Calculated properties

LiSb₃O₄Cl₂ in Amm2, (110) surface, 7.5 Å thick film; hybrid DFT (HSE06); ionization potential (IP) 6.7 eV
Rh₂Pt₃ in I4/mmm, (110) surface, 7.7 Å thick film; hybrid DFT (HSE06); DOS near EF (about ±0.2 eV) 0.971 states/eV per atom